Computed values

Within r²SCAN, neutral Li at an interstitial site in ordered Mg0.125Zn0.875O (I-42m) (32 atoms per supercell, pure elements as reference) is found to have a formation enthalpy of -0.10 eV. Within SevenNet-l3i5 (machine-learned potential), a neutral Ba-site vacancy in Ba2LaNbO6 (P21/c) (40 atoms per supercell, pure elements as reference) is found to have a formation enthalpy of 6.91 eV. A neutral P vacancy in B6PAs3Sb2 (P3m1) (48-atom cell, from the pure elements) was studied in PBEsol (remark: doubtful: the cell, or its vacuum, may be too small for this result), where its formation enthalpy equals 3.91 eV. Within rev-vdW-DF2, a neutral Ta-on-W antisite (6-fold site) in TaW2MoAs6 (Cm) (30 atoms per supercell, pure elements as reference) (remark: doubtful: it includes the strain energy of another functional's geometry) is found to have a formation enthalpy of -0.63 eV. Neutral interstitial In in Sr2In (P31m) (in the strontium-rich limit, using a cell of 27 atoms) was studied in PBEsol, where its formation enthalpy equals 0.05 eV. A neutral Al-on-Ga antisite in GaAlS3 (R32) (40 atoms per supercell, pure elements as reference) was studied in LDA (remark: doubtful: it includes the strain energy of another functional's geometry), where its formation enthalpy equals -1.34 eV. A neutral O-site vacancy (site 2 of 3) in Ruddlesden–Popper Sr2LaMn2O7 (48 atoms per supercell, pure elements as reference) was studied in HSE06 (remark: doubtful: it includes the strain energy of another functional's geometry), where its formation enthalpy equals 3.71 eV. A neutral Ge-site vacancy (5-fold site) in La2AgCu4Ge3 (P-4m2) (30 atoms per supercell, pure elements as reference) was studied in PBEsol, where its formation enthalpy equals 1.79 eV. Within r2SCAN-L, a neutral Sc-site vacancy (16-fold site) in Sc3Cu2Al7 (C2/m) (36 atoms per supercell, pure elements as reference) (remark: doubtful: it includes the strain energy of another functional's geometry) is found to have a formation enthalpy of 2.79 eV. Within HSE06, neutral interstitial Ga in YGa6 (P4/nbm) (in the gallium-rich limit, using a cell of 28 atoms) (remark: doubtful: it includes the strain energy of another functional's geometry) is found to have a formation enthalpy of 1.45 eV. Within r²SCAN, a neutral Hf-site vacancy in Hf2Zr2C3O (R-3m) (32 atoms per supercell, pure elements as reference) is found to have a formation enthalpy of 7.00 eV. Within rVV10, a neutral H vacancy (site 1 of 2) in ZnP2O4H4 (Pmma) (44-atom cell, from the pure elements) is found to have a formation enthalpy of 1.53 eV. Within PET-MAD-S 1.6 (machine-learned potential), a neutral Zn-on-Hg antisite (site 1 of 2) in CdHgZnTe3 (P3m1) (36 atoms per supercell, pure elements as reference) is found to have a formation enthalpy of -0.78 eV. A neutral H-site vacancy in CsAsH (C2/m) (54 atoms per supercell, pure elements as reference) was studied in r2SCAN+D3(BJ), where its formation enthalpy equals 0.55 eV. A neutral Te-site vacancy (7-fold site) in Cs2BaSn2Te4 (C2/m) (27 atoms per supercell, pure elements as reference) was studied in r²SCAN, where its formation enthalpy equals 2.31 eV. Within r2SCAN+SOC, a neutral Se-site vacancy (site 3 of 3) in Sc6PtSe5 (C2/m) (36 atoms per supercell, pure elements as reference) (remark: doubtful: it includes the strain energy of another functional's geometry) is found to have a formation enthalpy of 4.62 eV. Within HSE06, a neutral Rh-on-La antisite in LaRhCuZn (R3m) (32 atoms per supercell, pure elements as reference) (remark: doubtful: it includes the strain energy of another functional's geometry) is found to have a formation enthalpy of 3.11 eV. A neutral Hf-site vacancy (site 4 of 4) in Hf4CN3 (C2/m) (48 atoms per supercell, pure elements as reference) was studied in PBEsol, where its formation enthalpy equals 5.70 eV. Within r²SCAN, a neutral Sn-on-Se antisite in K2SnSeTe (P-1) (30 atoms per supercell, pure elements as reference) is found to have a formation enthalpy of 3.62 eV. A neutral In-site vacancy (site 4 of 4) in In9SnBi2 (P4/mmm) (24 atoms per supercell, pure elements as reference) was studied in HSE06 (remark: doubtful: it includes the strain energy of another functional's geometry), where its formation enthalpy equals 0.11 eV. A neutral Ge vacancy in LaFeRuGe2 (I-4m2) (25-atom cell, from the pure elements) was studied in PBEsol (remark: doubtful: the cells may be in different spin or electronic states, so their differences needn't come from the stated change), where its formation enthalpy equals 2.93 eV. Within HSE06, a neutral Au-site vacancy (next to 3 Ba and 6 Mg) in Ba3Mg4Au4 (Immm) (33 atoms per supercell, pure elements as reference) (remark: doubtful: it includes the strain energy of another functional's geometry) is found to have a formation enthalpy of 1.98 eV. Within r²SCAN, a neutral Si-site vacancy (site 3 of 3) in ZrCoSi3 (Cmmm) (50 atoms per supercell, pure elements as reference) is found to have a formation enthalpy of 2.45 eV. Within r²SCAN, a neutral Cl-on-Se antisite in a sheet of ScSeCl (36 atoms per supercell, pure elements as reference) is found to have a formation enthalpy of -0.05 eV. A neutral Hf-site vacancy (site 1 of 5) in HfSeTe (P1) (30 atoms per supercell, pure elements as reference) was studied in rVV10 (remark: doubtful: it relaxed to a cell whose proportions differ from the given one's by over 8%), where its formation enthalpy equals 4.16 eV. A neutral N vacancy in Mn3AgN (P-4m2) (30-atom cell, from the pure elements) was studied in PBEsol, where its formation enthalpy equals 2.43 eV. Within r²SCAN, a neutral Ti vacancy (17-fold site) in Ti5Si3N (P63/mcm) (36-atom cell, from the pure elements) is found to have a formation enthalpy of 4.42 eV. Within r2SCAN+D3(BJ)-ATM, neutral interstitial Se in HfPt4Se10 (P-3m1) (45 atoms per supercell, pure elements as reference) is found to have a formation enthalpy of 1.36 eV. Within SevenNet-l3i5 (machine-learned potential), neutral interstitial O in BaRuPtO6 (P312) (27 atoms per supercell, pure elements as reference) is found to have a formation enthalpy of 0.84 eV. Within vdW-DF2, a neutral Cl-site vacancy in a sheet of LaH2Cl (72 atoms per supercell, pure elements as reference) (remark: doubtful: it includes the strain energy of another functional's geometry) is found to have a formation enthalpy of 4.36 eV. Within r2SCAN+D3(BJ), neutral Cu at an interstitial site in Na2CdSnCl6 (R3) (30 atoms per supercell, pure elements as reference) is found to have a formation enthalpy of 2.16 eV. Within HSE06, a neutral Sn-site vacancy in SnGe9Si2 (P-4m2) (48 atoms per supercell, pure elements as reference) (remark: doubtful: it includes the strain energy of another functional's geometry) is found to have a formation enthalpy of 2.52 eV.